Computed values

Compound; Space group; Functional; Remark; Mean high-frequency relative permittivity; Mean long-wavelength refractive index
CdSbTe2Cl; C2/m, No. 12; PBEsol; doubtful; 13.77; 3.710